CuMoSbO6 in P42nm, tetragonal | r²SCAN+U shifted to the HSE06 gap | calculated onset above band gap: 0.06 eV | onset of direct absorption at 10 per μm: 2.30 eV | direct absorption at 589 nm: 0.00 per μm | efficiency of an ideal solar cell 0.5 μm thick by direct absorption: 16.5 %